Computed values

r²SCAN gives Zr2MoB6 (P6/mmm) a mean Bader charge (Zr) of 1.66 e, a mean Bader charge (Mo) of 0.92 e and a mean Bader charge (B) of -0.70 e.

r2SCAN+U predicts that BaFe(AsO4)2 (C2) has a mean Bader charge (Ba) of 1.70 e, a mean Bader charge (Fe) of 2.01 e, a mean Bader charge (As) of 2.78 e and a mean Bader charge (O) of -1.16 e.

r²SCAN predicts that Ca2La3Ni2 (C2/m) has a mean Bader charge (Ca) of 1.13 e, a mean Bader charge (La) of 0.48 e and a mean Bader charge (Ni) of -1.85 e.

r²SCAN gives ZrRhPd (Cm) a mean Bader charge (Zr) of 1.71 e, a mean Bader charge (Rh) of -0.95 e and a mean Bader charge (Pd) of -0.76 e.

r2SCAN+rVV10 gives YAg2Te3 (C2/m) a mean Bader charge (Ag) of 0.06 e, a mean Bader charge (Y) of 1.80 e and a mean Bader charge (Te) of -0.64 e.

r²SCAN predicts that Ag2CuGaSe4 (I-4) has a mean Bader charge (Ag) of 0.36 e, a mean Bader charge (Cu) of 0.51 e, a mean Bader charge (Ga) of 1.05 e and a mean Bader charge (Se) of -0.57 e.

r2SCAN+rVV10 gives Na2AgBiBr6 (R3) a mean Bader charge (Na) of 0.87 e, a mean Bader charge (Ag) of 0.56 e, a mean Bader charge (Bi) of 1.51 e and a mean Bader charge (Br) of -0.64 e.

r²SCAN gives YRhAs (P21/m) a mean Bader charge (Y) of 1.68 e, a mean Bader charge (Rh) of -0.69 e and a mean Bader charge (As) of -0.99 e.

r²SCAN predicts that Y2IrPt3Al4 (P-4m2) has a mean Bader charge (Y) of 1.83 e, a mean Bader charge (Ir) of -2.22 e, a mean Bader charge (Pt) of -3.04 e and a mean Bader charge (Al) of 1.92 e.

r²SCAN predicts that CrAl7 (Fm-3m) has a mean Bader charge (Cr) of -0.01 e and a mean Bader charge (Al) of 0.00 e.

r²SCAN predicts that ThSi2-type BaGe2 (I41/amd) has a mean Bader charge (Ba) of 1.25 e and a mean Bader charge (Ge) of -0.62 e.

r²SCAN gives SrCrN3 (Cmcm) a mean Bader charge (Sr) of 1.57 e, a mean Bader charge (Cr) of 1.56 e and a mean Bader charge (N) of -1.04 e.

r²SCAN predicts that CaNi2Rh3 (P6/mmm) has a mean Bader charge (Ca) of 1.42 e, a mean Bader charge (Ni) of -0.03 e and a mean Bader charge (Rh) of -0.45 e.

r²SCAN predicts that SrSc4Ni5 (P4/mmm) has a mean Bader charge (Sr) of 1.14 e, a mean Bader charge (Sc) of 1.47 e and a mean Bader charge (Ni) of -1.41 e.

r²SCAN predicts that Hf4InN (P2/m) has a mean Bader charge (Hf) of 0.74 e, a mean Bader charge (In) of -0.94 e and a mean Bader charge (N) of -2.03 e.

r2SCAN+U predicts that LaNiPoO6 (C2) has a mean Bader charge (La) of 2.30 e, a mean Bader charge (Ni) of 1.49 e, a mean Bader charge (Po) of 2.99 e and a mean Bader charge (O) of -1.13 e.

r²SCAN gives Ba3Ga2 (P63/m) a mean Bader charge (Ba) of 1.01 e and a mean Bader charge (Ga) of -1.51 e.

r²SCAN predicts that NbMn4Ru (F-43m) has a mean Bader charge (Nb) of 1.03 e, a mean Bader charge (Mn) of -0.05 e and a mean Bader charge (Ru) of -0.82 e.

r²SCAN gives La2Ir2Zn (C2/c) a mean Bader charge (La) of 1.39 e, a mean Bader charge (Ir) of -1.38 e and a mean Bader charge (Zn) of -0.02 e.

r²SCAN predicts that La2AgAu3Ge4 (P-4m2) has a mean Bader charge (La) of 1.64 e, a mean Bader charge (Ag) of -0.27 e, a mean Bader charge (Au) of -0.97 e and a mean Bader charge (Ge) of -0.02 e.

r²SCAN gives Cs4Mg2PbSn (Amm2) a mean Bader charge (Cs) of 0.66 e, a mean Bader charge (Mg) of 1.01 e, a mean Bader charge (Pb) of -2.29 e and a mean Bader charge (Sn) of -2.37 e.

r2SCAN+rVV10 gives PaS3 (P21/m) a mean Bader charge (Pa) of 2.32 e and a mean Bader charge (S) of -0.77 e.

r²SCAN predicts that Mg4In7Bi (C2/m) has a mean Bader charge (Mg) of 1.38 e, a mean Bader charge (In) of -0.66 e and a mean Bader charge (Bi) of -0.93 e.

r²SCAN predicts that Zr7As2P2 (Imm2) has a mean Bader charge (Zr) of 1.08 e, a mean Bader charge (As) of -1.78 e and a mean Bader charge (P) of -2.01 e.

r²SCAN predicts that Ba2Ag4Ga3Ge (P-4m2) has a mean Bader charge (Ba) of 1.28 e, a mean Bader charge (Ag) of -0.52 e, a mean Bader charge (Ga) of -0.03 e and a mean Bader charge (Ge) of -0.39 e.

r²SCAN gives SrNiRuGa2 (I-4m2) a mean Bader charge (Sr) of 1.40 e, a mean Bader charge (Ni) of -0.38 e, a mean Bader charge (Ru) of -0.74 e and a mean Bader charge (Ga) of -0.14 e.

r2SCAN+rVV10 predicts that Rb2Ag2ZrSe2S2 (C2) has a mean Bader charge (Rb) of 0.83 e, a mean Bader charge (Ag) of 0.23 e, a mean Bader charge (Zr) of 1.90 e, a mean Bader charge (Se) of -0.96 e and a mean Bader charge (S) of -1.04 e.

r²SCAN gives WMoCr2 (Fm-3m) a mean Bader charge (W) of -0.41 e, a mean Bader charge (Mo) of -0.03 e and a mean Bader charge (Cr) of 0.22 e.

r²SCAN predicts that Hf2CuZn16 (R3m) has a mean Bader charge (Hf) of 1.49 e, a mean Bader charge (Cu) of -0.30 e and a mean Bader charge (Zn) of -0.17 e.

r2SCAN+rVV10 predicts that C7H7BrSe (Pna21) has a mean Bader charge (C) of -0.09 e, a mean Bader charge (H) of 0.07 e, a mean Bader charge (Se) of 0.26 e and a mean Bader charge (Br) of -0.11 e.

r²SCAN predicts that VSb2 (I4/mcm) has a mean Bader charge (V) of 0.87 e and a mean Bader charge (Sb) of -0.44 e.

r2SCAN+U+rVV10 predicts that BaMnGe2Cl8 (P-1) has a mean Bader charge (Ba) of 1.66 e, a mean Bader charge (Mn) of 1.45 e, a mean Bader charge (Ge) of 1.16 e and a mean Bader charge (Cl) of -0.68 e.